Simulation summary

With RPBE + transition-state theory with r²SCAN vibrations, we obtain for a Si monovacancy (VSi) in titanium disilicide (TiSi2) (space group Fddd) (with a the shortest axis and c the longest) (remark: the same calculation in r2SCAN missed its lab check on diffusion in compounds) a log10 of the defect's own diffusion coefficient in cm²/s at 300 °C (along b) of -5.7.